DFT-r2SCAN gives Pr3Ni (space group #62) an elastic modulus c44 of 6.6 GPa, an elastic modulus c55 of 17.0 GPa and an elastic modulus c66 of 17.8 GPa. DFT-r2SCAN predicts that LaRuGa (space group P4/nmm) has an elastic modulus c11 of 154 GPa, an elastic modulus c12 of 64.7 GPa, an elastic modulus c13 of 26.1 GPa, an elastic modulus c33 of 74.2 GPa, an elastic modulus c44 of 9.4 GPa and an elastic modulus c66 of 68.8 GPa. DFT-r2SCAN gives Cu5Au6Ga (space group #10) an elastic modulus c46 of 1.5 GPa. r2SCAN+rVV10 gives SrLaCuSe3 (space group Cmcm) an elastic modulus c11 of 108 GPa, an elastic modulus c12 of 34.7 GPa, an elastic modulus c13 of 21.6 GPa, an elastic modulus c22 of 65.5 GPa, an elastic modulus c23 of 33.2 GPa and an elastic modulus c33 of 89.7 GPa. r2SCAN+U predicts that SrCr2F6 (space group #12) has an elastic modulus c46 of -4.5 GPa. r2SCAN+rVV10 gives C18H12F4 (space group #2) an elastic modulus c44 of 8.3 GPa, an elastic modulus c55 of 4.2 GPa, an elastic modulus c66 of 8.9 GPa, an elastic modulus c14 of 5.6 GPa, an elastic modulus c15 of -1.4 GPa and an elastic modulus c16 of -1.4 GPa. DFT-r2SCAN gives Ta4InSiC2 (space group P-6m2) an elastic modulus c11 of 303 GPa, an elastic modulus c12 of 116 GPa, an elastic modulus c13 of 181 GPa, an elastic modulus c33 of 310 GPa and an elastic modulus c44 of 155 GPa. r2SCAN+U gives CoPtO4 (space group #14) an elastic modulus c11 of 355 GPa, an elastic modulus c12 of 151 GPa, an elastic modulus c13 of 136 GPa, an elastic modulus c22 of 225 GPa, an elastic modulus c23 of 125 GPa and an elastic modulus c33 of 429 GPa. DFT-r2SCAN predicts that Mo2GaC (space group #187) has an elastic modulus c11 of 338 GPa, an elastic modulus c12 of 187 GPa, an elastic modulus c13 of 137 GPa, an elastic modulus c33 of 425 GPa and an elastic modulus c44 of 174 GPa. DFT-r2SCAN gives La5Pt2O12 (space group #12) an elastic modulus c44 of 42.4 GPa, an elastic modulus c55 of 49.8 GPa, an elastic modulus c66 of 48.2 GPa, an elastic modulus c15 of 17.9 GPa, an elastic modulus c25 of 0.3 GPa and an elastic modulus c35 of 0.4 GPa. r2SCAN+rVV10 gives Ba2NiZrS5 (space group #36) an elastic modulus c11 of 121 GPa, an elastic modulus c12 of 29.8 GPa, an elastic modulus c13 of 36.4 GPa, an elastic modulus c22 of 64.7 GPa, an elastic modulus c23 of 37.2 GPa and an elastic modulus c33 of 66.9 GPa. DFT-r2SCAN predicts that CsMgAsO4 (space group #148) has an elastic modulus c11 of 121 GPa, an elastic modulus c12 of 45.9 GPa, an elastic modulus c13 of 20.2 GPa, an elastic modulus c33 of 62.6 GPa, an elastic modulus c44 of 16.0 GPa and an elastic modulus c14 of 1.9 GPa. DFT-r2SCAN predicts that V2Fe3 (space group #139) has an elastic modulus c11 of 268 GPa, an elastic modulus c12 of 94.3 GPa, an elastic modulus c13 of 88.1 GPa, an elastic modulus c33 of 248 GPa, an elastic modulus c44 of 102 GPa and an elastic modulus c66 of 112 GPa. DFT-r2SCAN gives Na5NpO6 (space group #12) an elastic modulus c46 of -2.7 GPa. DFT-r2SCAN gives ScRhAgIn (space group F-43m) an elastic modulus c11 of 152 GPa, an elastic modulus c12 of 113 GPa and an elastic modulus c44 of 58.5 GPa. DFT-r2SCAN predicts that Nb3PtC (space group #63) has an elastic modulus c44 of 66.1 GPa, an elastic modulus c55 of 91.5 GPa and an elastic modulus c66 of 103 GPa.